Calculated properties

r²SCAN gives NaPdTl2F6 in I4/mmm a heat of formation of -2.0 eV/atom.

HSE06 predicts that LaZn3O4 in Pm-3n has a heat of formation of -1.7 eV/atom.

r²SCAN gives Ga2Al3NAs4 in R3m a heat of formation of -0.5 eV/atom.

TM predicts that Ge6Si3C in I-4m2, #119 (remark: doubtful: it includes the strain energy of another functional's geometry) has a heat of formation of 0.2 eV/atom.

MACE-MPA-0 (machine-learned potential) predicts that Ta2IrCo3Ni2 in Cmmm has a heat of formation of -0.4 eV/atom.

PBEsol predicts that Cr2SnC in R3m has a heat of formation of 0.0 eV/atom.

PBEsol predicts that BaAgSbO4 in P-42c has a heat of formation of -1.4 eV/atom.

PET-OMat-S (machine-learned potential) predicts that WMoP2As2 in Cm, #8 has a heat of formation of -0.3 eV/atom.

SCAN predicts that Sn3Ge3Se5Te in P4mm, #99 (remark: doubtful: it includes the strain energy of another functional's geometry) has a heat of formation of -0.2 eV/atom.

r²SCAN gives LiGeBiSe3 in P3m1, #156 (ordered P3m1 structure with 50% unlike-atom pairs) a heat of formation of -0.6 eV/atom.

r²SCAN predicts that Hf6GaSi in P-6m2, #187 has a heat of formation of -0.3 eV/atom.

MACE-MPA-0 (machine-learned potential) predicts that Cu2HgAl2S5 in Cm, #8 (ordered Cm structure with 53% unlike-atom pairs) has a heat of formation of -0.6 eV/atom.

AM05 gives Zn3Ge in P63/mmc (remark: doubtful: it includes the strain energy of another functional's geometry) a heat of formation of 0.2 eV/atom.

r²SCAN predicts that Pt5Si3 in Pbam, #55 has a heat of formation of -0.5 eV/atom.

r2SCAN+SOC predicts that InGa6N7 in R3, #146 (remark: doubtful: it includes the strain energy of another functional's geometry) has a heat of formation of -0.5 eV/atom.

r²SCAN predicts that SrTe3 in P-421m has a heat of formation of -0.9 eV/atom.

r²SCAN predicts that Au7Pd2In2 in Immm, #71 has a heat of formation of -0.2 eV/atom.

PET-OMAD-S (machine-learned potential) gives TiNbSn2As2 in P4mm, #99 a heat of formation of -0.2 eV/atom.

MS2 gives CaIn2GeCl6 in R3, #146 (remark: doubtful: it includes the strain energy of another functional's geometry) a heat of formation of -1.3 eV/atom.

PBEsol predicts that Co3Ni7 in Amm2 has a heat of formation of 0.0 eV/atom.

RPA@r2SCAN gives TiPd2In in P4/mmm, #123 a heat of formation of -0.6 eV/atom.

PBEsol gives W6CoPtNi4 in Amm2, #38 a heat of formation of 0.0 eV/atom.

PBEsol gives Ti2ZnRh5 in I4/mmm, #139 a heat of formation of -0.7 eV/atom.

r2SCAN+D3(BJ) gives BeS in P4_2/mnm, #136 (remark: doubtful: it includes the strain energy of another functional's geometry) a heat of formation of -1.2 eV/atom. In the lab, BeS (F-43m) shows a formation enthalpy of -56.1 kcal/mol (298 K).

MACE-MPA-0 (machine-learned potential) predicts that NbWFe2Co8 in P-4m2, #115 has a heat of formation of 0.0 eV/atom.

LDA gives Mo2CuCo5 in Amm2, #38 (remark: doubtful: it includes the strain energy of another functional's geometry) a heat of formation of -0.1 eV/atom.

PBEsol gives Sr2Ca2Sb2S in I4/mmm a heat of formation of -1.4 eV/atom.

rSCAN predicts that MnN2O2 in P-3m1, #164 (remark: doubtful: it includes the strain energy of another functional's geometry) has a heat of formation of -1.1 eV/atom.

r²SCAN predicts that PbHgSi2P4 in I-4, #82 (remark: doubtful: it includes the strain energy of another functional's geometry) has a heat of formation of 0.0 eV/atom.

PET-MAD-S 1.6+D3(BJ) (machine-learned potential) predicts that Zn2Ga2S2Se3 in P-3m1, #164 has a heat of formation of -0.8 eV/atom.

LAK gives K3RbCl8F4 in I4/mmm, #139 (remark: doubtful: it includes the strain energy of another functional's geometry) a heat of formation of -1.6 eV/atom.

LDA predicts that Ge2Zn2SeTe3 in P3m1 (remark: doubtful: it includes the strain energy of another functional's geometry) has a heat of formation of 0.0 eV/atom.